Computed values

Task: estimate the optPBE-vdW result for ZrMoSi (I4/mmm) (remark: doubtful: it includes the strain energy of another functional's geometry).
Answer: E − E(Pnma) 72.99 meV/atom

Task: estimate the revTPSS result for ZrAuSn (P6₃mc) (remark: doubtful: it includes the strain energy of another functional's geometry).
Answer: E − E(Pnma) 13.71 meV/atom

Task: estimate the BEEF-vdW result for VNiGe (P-6m2) (remark: doubtful: it includes the strain energy of another functional's geometry).
Answer: E − E(Pnma) 67.81 meV/atom

Q: What does AM05 give for Ni₂Ge (dinickel germanide) (P4/nmm) (remark: doubtful: it includes the strain energy of another functional's geometry)?
A: The E − E(Pnma) is 63.11 meV/atom.